Computed values

According to r2SCAN+rVV10, the reaction Hf(NMe2)4 → C8H23HfN4* + H* (by C-H scission; Hf(NMe2)4 = tetrakis(dimethylamido)hafnium) at a full inhibitor layer of (tert-butyl)(dimethylamino)dimethylsilane (bound by SiMe2(tBu)(NMe2) → SiC8H20N* + ½ H2; 2.0 per nm²), less one molecule per cell, on bare W(110) surface (1.48 nm² surface unit cell) (remark: an unconfirmed saddle) has a Bader net atomic charge of the reacting W at the saddle point of 0.16 e, a Bader net atomic charge of the reacting C at the saddle point of 0.05 e and a Bader net atomic charge of the reacting H at the saddle point of -0.10 e.